{"formula": "orthorhombic CsCeCuS3", "sg": "Cmcm, no. 63", "xc": "DFT-HSE06", "calculated least direct gap [eV]": 1.94}
{"formula": "triclinic Mn3CrO8", "sg": "P1, no. 1", "xc": "r2SCAN+U", "calculated least direct gap [eV]": 0.81}
{"formula": "orthorhombic K2Na13Bi5", "sg": "Immm, no. 71", "xc": "DFT-HSE06", "calculated least direct gap [eV]": 0.30}
{"formula": "rhombohedral Al(SeO3)Br·6H2O", "sg": "R3, no. 146", "xc": "DFT-HSE06", "calculated least direct gap [eV]": 6.77}
{"formula": "orthorhombic KTaS5", "sg": "C222_1, no. 20", "xc": "DFT-HSE06", "calculated least direct gap [eV]": 1.14}
{"formula": "TiCl2F", "sg": "P42/mmc", "xc": "DFT-HSE06", "calculated least direct gap [eV]": 2.86}
{"formula": "rhombohedral LuOCl", "sg": "R-3m, no. 166", "xc": "DFT-HSE06", "calculated least direct gap [eV]": 6.37}
{"formula": "tetragonal Ag2SnBr2F4", "sg": "I4/mmm, no. 139", "xc": "DFT-HSE06", "calculated least direct gap [eV]": 0.94}
{"formula": "tetragonal Be5Ga2Te8", "sg": "I-4m2, no. 119", "xc": "DFT-HSE06", "calculated least direct gap [eV]": 1.09}
{"formula": "orthorhombic TiMn2Si6", "sg": "C222, no. 21", "case": "spin-unpolarized", "xc": "DFT-r2SCAN", "calculated least direct gap [eV]": 0.61}
{"formula": "SrCeO3", "sg": "Pnma", "xc": "DFT-HSE06", "calculated least direct gap [eV]": 4.22}
{"formula": "orthorhombic CsKSrI4", "sg": "Imma, no. 74", "xc": "DFT-r2SCAN", "calculated least direct gap [eV]": 4.26}
{"formula": "triclinic CsLiZn2Br6", "sg": "P1, no. 1", "xc": "r2SCAN+rVV10", "calculated least direct gap [eV]": 4.26}
{"formula": "rhombohedral KLaO2", "sg": "R-3m, no. 166", "lab value": "density = 4.72 g/cm³ (α-NaFeO2 type, X-ray density)", "xc": "DFT-HSE06", "calculated least direct gap [eV]": 5.24, "density [g/cm³]": 4.69, "energy above competing phases [meV/atom]": -101}
{"formula": "Sr4Co2Fe2O11", "sg": "Fmmm", "xc": "r2SCAN+U", "calculated least direct gap [eV]": 0.31}
{"formula": "GaAlSi2O6", "sg": "Fmm2", "xc": "DFT-r2SCAN", "calculated least direct gap [eV]": 4.50}
{"formula": "orthorhombic LiSiON", "sg": "Pca2_1, no. 29", "xc": "DFT-r2SCAN", "calculated least direct gap [eV]": 6.28}
{"formula": "AgBr2", "sg": "R-3m", "xc": "HSEsol", "calculated least direct gap [eV]": 2.08, "density [g/cm³]": 4.19, "energy above competing phases [meV/atom]": 43}
{"formula": "tetragonal NbNF2", "sg": "P4mm, no. 99", "xc": "DFT-HSE06", "calculated least direct gap [eV]": 2.62, "density [g/cm³]": 3.53, "energy above competing phases [meV/atom]": 252}
{"formula": "monoclinic CsCuSe3", "sg": "C2/c, no. 15", "xc": "DFT-HSE06", "calculated least direct gap [eV]": 1.33}
{"formula": "rhombohedral LiBi2SbO6", "sg": "R3, no. 146", "xc": "r2SCANh", "calculated least direct gap [eV]": 4.53, "density [g/cm³]": 8.09, "energy above competing phases [meV/atom]": 40}
{"formula": "monoclinic Pb2PtI6", "sg": "P2_1/c, no. 14", "xc": "DFT-HSE06", "calculated least direct gap [eV]": 2.62}
{"formula": "CuCN", "sg": "P63mc", "lab value": "CuCN (monoclinic): density = 2.92 g/cm³", "xc": "DFT-HSE06", "calculated least direct gap [eV]": 2.85, "density [g/cm³]": 3.95}
{"formula": "BaSi5PN9", "sg": "Pmn21", "xc": "DFT-r2SCAN", "calculated least direct gap [eV]": 3.90}
{"formula": "monoclinic NaNiO2", "sg": "C2/c, no. 15", "lab value": "NaNiO2 (monoclinic low-temperature form, C2/m): density = 4.72 g/cm³", "xc": "DFT-HSE06", "calculated least direct gap [eV]": 2.20, "density [g/cm³]": 4.87}
{"formula": "hexagonal K5AuAs2", "sg": "P6_3/mmc, no. 194", "xc": "DFT-HSE06", "calculated least direct gap [eV]": 1.10, "calculated band gap with spin-orbit coupling [eV]": 1.00}
{"formula": "Na2PuF6", "sg": "P-3", "xc": "DFT-HSE06", "calculated least direct gap [eV]": 4.07, "density [g/cm³]": 5.78}
{"formula": "rhombohedral NaAu3Tl2As2", "sg": "R3m, no. 160", "xc": "DFT-HSE06", "calculated least direct gap [eV]": 0.48}
{"formula": "cubic KSnAs", "sg": "P-43m, no. 215", "xc": "DFT-HSE06", "calculated least direct gap [eV]": 1.28}
{"formula": "tetragonal NaPF6", "sg": "P4_2/mcm, no. 132", "xc": "DFT-HSE06", "calculated least direct gap [eV]": 9.61}
{"formula": "hexagonal LaCl2F", "sg": "P6_3/mmc, no. 194", "xc": "DFT-HSE06", "calculated least direct gap [eV]": 5.88}
{"formula": "trigonal SrCa2Br6", "sg": "P321, no. 150", "xc": "DFT-HSE06", "calculated least direct gap [eV]": 5.76}